Computed values

Ni5Au2 [C2/m] by DFT (PBE) => d$_{min}$(Ni–first shell) 2.565 Å, distance from Ni to its farthest first-shell neighbor 2.760 Å